tetragonal ZrY2N3 (I4/mmm)
functional: r2SCAN meta-GGA
ΔHf: -2.01 eV atom⁻¹

triclinic Sn3GeSi2 (P-1)
functional: DFT (PBEsol)
remark: doubtful: it relaxed to a cell whose proportions differ from the given one's by over 8%
ΔHf: 0.10 eV atom⁻¹

orthorhombic ordered YP0.25Sb0.75 (Cmmm)
functional: mBEEF
ΔHf: -1.39 eV atom⁻¹

hexagonal ZnBaSi (P6_3/mmc)
functional: MACE-MPA-0 (machine-learned potential)
ΔHf: -0.37 eV atom⁻¹

Mn2CoSn (F-43m)
functional: DFT (PBEsol)
remark: doubtful
ΔHf: 0.05 eV atom⁻¹

ScNiAs (F-43m)
functional: DFT (PBEsol)
ΔHf: -1.02 eV atom⁻¹

trigonal Al3Ga2InAs6 (P3m1)
functional: HSE06 hybrid DFT
ΔHf: -0.51 eV atom⁻¹

monoclinic HgAu2SiSSe3 (Cm)
functional: HSE06 hybrid DFT
ΔHf: -0.24 eV atom⁻¹

Tl4H4Te3Se (P1)
functional: N12
remark: doubtful: it includes the strain energy of another functional's geometry
ΔHf: 0.00 eV atom⁻¹

rhombohedral Ga3In2PAs4 (R3m)
functional: HSE06 hybrid DFT
ΔHf: -0.40 eV atom⁻¹

cubic Au5Er (F-43m)
functional: MS1
ΔHf: -0.58 eV atom⁻¹

Nb3Ru4Al (I4/mmm)
functional: DFT (PBEsol)
ΔHf: -0.41 eV atom⁻¹